Calculated properties

| Crystal | Symmetry | Case | Theory | Remark | Result |
|---|---|---|---|---|---|
| cubic Y2O3 | Ia-3 | Co on Y's site, on the Y site with 6 O neighbours at a mean 2.28 Å, net spin 3 μB at charge -1 and 2 μB at charge -2, in a metastable form at charge -1 | hybrid DFT (HSE06) | - | mass-weighted displacement ΔQ between charge states -1 and -2 6.84 amu^½ Å; maximum displacement of any atom between the q = -1 and q = -2 geometries 0.82 Å |
| antiferrodistortive strontium titanate | - | Mo_{Ti} defect, net spin 1 μB at charge +1 and 2 μB at charge 0 | hybrid DFT (HSE06) | depends on the cell's size; may include a distortion of the host itself | mass-weighted displacement ΔQ between charge states +1 and 0 1.64 amu^½ Å; maximum displacement of any atom between the q = +1 and q = 0 geometries 0.11 Å |
| diamond cubic Si | Fd-3m | Au on Si's site next to interstitial Li, net spin 1 μB at charge -1 and 0 μB at charge -2 | DFT (r2SCAN) | one charge would lose its carrier to a band | mass-weighted displacement ΔQ between charge states -1 and -2 1.25 amu^½ Å; maximum displacement of any atom between the q = -1 and q = -2 geometries 0.07 Å |
| 2H-MoS2 | P63/mmc | F on S's site, net spin 0 μB at charge +1 and 1 μB at charge 0 | HISS | - | mass-weighted displacement ΔQ between charge states +1 and 0 2.43 amu^½ Å; maximum displacement of any atom between the q = +1 and q = 0 geometries 0.31 Å |
| 4H-SiC | P63mc | Mg on Si's site next to Ti on Si's site, on the quasi-cubic site of Si and the quasi-cubic site of Si, net spin 2 μB at charge 0 and 1 μB at charge -1 | hybrid DFT (HSE06) | the spin is unsure | mass-weighted displacement ΔQ between charge states 0 and -1 0.72 amu^½ Å; maximum displacement of any atom between the q = 0 and q = -1 geometries 0.06 Å |
| 2H-aluminum nitride | - | (H_{i}–Ti_{Al}) defect complex, net spin 1 μB at charge +1 and 0 μB at charge 0, in a metastable form at charge 0 | HISS | one charge is never the lowest (negative U); a lower electronic state was found | mass-weighted displacement ΔQ between charge states +1 and 0 1.15 amu^½ Å; maximum displacement of any atom between the q = +1 and q = 0 geometries 0.12 Å |
| baddeleyite-type hafnium oxide | - | (Li_{i}–Sr_{Hf}) defect complex, net spin 0 μB at charge +1 and 1 μB at charge 0 | DFT (r2SCAN) | one charge is never the lowest (negative U) | mass-weighted displacement ΔQ between charge states +1 and 0 7.83 amu^½ Å; maximum displacement of any atom between the q = +1 and q = 0 geometries 1.51 Å |
| monoclinic gallium oxide | - | (V_{O}–Hf_{Ga}) defect complex, on the Ga site with 6 O neighbours at a mean 2.00 Å and the O site with 4 Ga neighbours at a mean 2.01 Å, net spin 1 μB at charge +2 and 0 μB at charge +1, in a metastable form at charge +2 and +1 | hybrid DFT (HSE06) | one charge is never the lowest (negative U); the pair isn't bound at some charges | mass-weighted displacement ΔQ between charge states +2 and +1 3.76 amu^½ Å; maximum displacement of any atom between the q = +2 and q = +1 geometries 0.32 Å |
| IGZO | No. 10 | (F_{i}–Li_{Zn}) defect complex, with its cations ordered, net spin 1 μB at charge -1 and 0 μB at charge -2 | hybrid DFT (HSE06) | the pair isn't bound at some charges | mass-weighted displacement ΔQ between charge states -1 and -2 3.92 amu^½ Å; maximum displacement of any atom between the q = -1 and q = -2 geometries 0.48 Å |
| H_i near the SiO2/Si-strained Si0.75Ge0.25(110) interface | - | 9.5 Å into the Si0.75Ge0.25 from interface 2, bonded to 2 Si at charge +1, bonded to 1 Si at charge -1 | hybrid DFT (HSE06) | one site in one model; this method missed its lab check; includes rebonding | mass-weighted displacement ΔQ between charge states +1 and -1 5.7 amu^½ Å |
| alpha-alumina | - | (V_{O}–N_{O}) defect complex, net spin 1 μB at charge +2 and 0 μB at charge +1, in a metastable form at charge +2 | DFT (r2SCAN) | - | mass-weighted displacement ΔQ between charge states +2 and +1 1.54 amu^½ Å; maximum displacement of any atom between the q = +2 and q = +1 geometries 0.14 Å |
| V_As defect in the vicinity of the interface between HfO2 and the In-terminated (001) surface of InAs | - | 1.9 Å into the InAs from interface 1, the upper cation-terminated (001) face of InAs against HfO2, at a site bonded to 4 In | hybrid DFT (HSE06) | one site in one model; not converged with the cell's size; this method missed its lab check; includes rebonding | mass-weighted displacement ΔQ between charge states +3 and +1 19.0 amu^½ Å |
| wurtzite gallium nitride | - | (Sn_{Ga}–Mn_{Ga}) defect complex, net spin 3 μB at charge +2 and 4 μB at charge +1 | DFT (r2SCAN) | the pair isn't bound at some charges | mass-weighted displacement ΔQ between charge states +2 and +1 1.45 amu^½ Å; maximum displacement of any atom between the q = +2 and q = +1 geometries 0.14 Å |